crystal; theory; closest Al(ads)–Ta(surf) contact [Å]; shortest Al-Al bond length at the adsorbate/surface interface [Å]; closest I(ads)–Al(surf) contact [Å]; aluminum–carbon bond length in the adsorbate [Å]; intramolecular C–C bond length of the adsorbed species [Å]; longest Al–I bond in the adsorbed species [Å]
Al(C2H5)I2* on Al-terminated Al3Ta(110); rev-vdW-DF2; 2.78; 2.96; 2.76; 2.00; 1.53; 2.86